Compound  Symmetry  System  Theory  Result
OsBaNa2O5  Immm, #71  Mössbauer hyperfine parameters of 189Os  r²SCAN  Os isomer shift relative to a ¹⁸⁹Ir source -0.86 mm/s
V3O4F2  P-1, #2  -  r2SCAN+U  n(V 3d) per atom summed over filled states 3.0; DOS-weighted average of E − EF over occupied V 3d states -3.19 eV; n(O 2p) per atom summed over filled states 4.9; DOS-weighted average of E − EF over occupied O 2p states -4.65 eV; n(F 2p) per atom summed over filled states 5.6; DOS-weighted average of E − EF over occupied F 2p states -6.73 eV
WNb2S6  C2/m, #12  -  r2SCAN+rVV10  electronic density of states at the Fermi level N(EF) 0.34 per eV per atom
InCu2Ca2  C2/c, #15  -  r²SCAN  bandwidth of hyperbolic dispersion 0.00 eV; average imaginary part of the interband relative permittivity (800–2500 nm) 40
InBiSe2  R3m, #160  -  r2SCAN+rVV10  effective mass of electrons 0.25 m_0
LaFe2Ni3  P6/mmm  -  r²SCAN  electric field gradient Vzz at Ni -2.22 ×10²¹ V/m²; Ni-site field-gradient asymmetry parameter 0.84; absolute value of the nuclear quadrupole coupling constant of nickel 8.69 MHz; highest nuclear quadrupole resonance frequency of nickel 4.83 MHz
MgAgCaF6  P42nm, #102  -  HSE06  theoretical band gap Eg 2.57 eV
VPbTl2Cl6  P-1, #2  -  r2SCAN+U+rVV10  formation energy per atom -1.34 eV per atom